Simulation summary

- ordered FrRb3Te1.5Se0.5 in Fmm2, No. 42: LDA+SOC (remark: doubtful: it includes the strain energy of another functional's geometry) ΔHf -0.99 eV atom⁻¹
- ordered GeS0.25Se0.5Te0.25 in Cmmm, No. 65: SevenNet-0 (machine-learned potential) ΔHf -0.16 eV atom⁻¹
- GaTlCl3F3 in P1, No. 1: rev-vdW-DF2 (remark: doubtful: it includes the strain energy of another functional's geometry) ΔHf -1.57 eV atom⁻¹
- ordered La3SbSe1.5S0.5 in C2, No. 5: r²SCAN-L (remark: doubtful: it includes the strain energy of another functional's geometry) ΔHf -1.95 eV atom⁻¹
- La2O3 (lanthanum oxide) in R-3, No. 148: AM05 ΔHf -3.35 eV atom⁻¹; vs experiment: La2O3 (hexagonal, P-3m1): formation enthalpy = -428.6 kcal/mol, or -3.717 eV/atom (298 K)
- ordered Ga0.25Sc0.25In0.5N in Cm, No. 8: HSE06 ΔHf -0.34 eV atom⁻¹
- PdYSi2 in R-3m, No. 166: PBEsol ΔHf -0.84 eV atom⁻¹
- Mg6InSn in P4/mmm: rMS-RPBEl ΔHf -0.13 eV atom⁻¹
- Sc2ZnO in R3m, No. 160: LDA (remark: doubtful: it includes the strain energy of another functional's geometry) ΔHf -1.74 eV atom⁻¹
- Al2CuIr in Cmme, No. 67: PET-MAD-S 1.6 (machine-learned potential) ΔHf -0.71 eV atom⁻¹
- In3Cu3SiSe8 in P-4, No. 81: r²SCAN+SOC ΔHf -0.54 eV atom⁻¹
- Ge4C in R3m, No. 160: MACE-MPA-0 (machine-learned potential) ΔHf 0.43 eV atom⁻¹
- In4HgAs4Te in R3m, No. 160: r²SCAN+D3(BJ)-ATM (remark: doubtful: it includes the strain energy of another functional's geometry) ΔHf -0.32 eV atom⁻¹
- Ti6HfV2In3 in Cmmm: LDA (remark: doubtful: it includes the strain energy of another functional's geometry) ΔHf -0.12 eV atom⁻¹
- In4IrPdLa2 in Amm2, No. 38: r2SCAN ΔHf -0.73 eV atom⁻¹
- ordered Mg0.4Zn0.6Se0.6Te0.4 in R3m, No. 160: PBEsol ΔHf -0.71 eV atom⁻¹